- reconstructed clean monoclinic HfO$_{2}$(001) in which each replaced O then gave way to 2 Br, at 0.9 per nm², recoil ejection of HfBr from the surface, kick along the outward normal to the group HfBr as a whole with ligands that it shared with its neighbours, which has 4 Hf-O and 1 Hf-Br bonds to the surface and whose Hf lies 1.93 Å below the highest atom, 1.06 nm² cell at 0 K, one trajectory after a recoil of 22.05 eV: r2SCAN molecular dynamics increase in potential energy at t = 14.1 fs 1.66 eV, increase in potential energy at t = 27.67 fs 3.49 eV, increase in potential energy at t = 41.62 fs 5.41 eV, increase in potential energy at t = 58.37 fs 7.97 eV, increase in potential energy at t = 74.09 fs 9.63 eV, increase in potential energy at t = 94.82 fs 10.88 eV